hydroxylated monoclinic HfO2(-111), with 2.3 terminal OH and 2.3 bridging OH per nm², F atom (bonded to C, and to Hf of the surface) of intact adsorbed CH3F, coverage 0.76 per nm²; HSE06 ΔSCF on r2SCAN+rVV10 geometries (remark: its lab check passed, but had no case like this); BE(F 1s) relative to E<sub>vac</sub> of the surface prior to adsorption (single-line experimental calibration) 692.48 eV